{"compound": "delta′-Ti2N", "space_group": "I41/amd", "system": "O substituting for N, 1 in 10", "method": "GGA-PBEsol", "a-axis lattice constant [Å]": 4.108, "c [Å]": 8.755, "mean dopant–neighbour distance over the 6 closest atoms [Å]": 2.067, "relative variation of the volume per atom [%]": -0.182}
{"compound": "ordered GeS0.5Se0.25Te0.25", "space_group": "Pm, no. 6", "method": "rVV10", "a-axis lattice constant [Å]": 4.590, "cell parameter along the b axis [Å]": 3.921, "c [Å]": 11.16}
{"compound": "FeB-type titanium monosilicide", "space_group": "Pnma, no. 62", "system": "Bi-on-Si substitution (Bi_Si), 6.25% Bi substitution", "method": "DFT-LDA", "a-axis lattice constant [Å]": 6.466, "cell parameter along the b axis [Å]": 3.639, "c [Å]": 4.974, "mean dopant–neighbour distance over the 9 closest atoms [Å]": 2.709, "relative variation of the volume per atom [%]": 2.988}
{"compound": "CsK5Cl6 (cesium potassium chloride)", "space_group": "C2/m, no. 12", "system": "Te-on-Cl substitution (Te_Cl) (next to 6 K), 8.33% Te substitution", "method": "GGA-PBE", "a-axis lattice constant [Å]": 15.50, "cell parameter along the b axis [Å]": 4.601, "c [Å]": 13.14, "mean dopant–neighbour distance over the 6 closest atoms [Å]": 3.461, "relative variation of the volume per atom [%]": 3.617}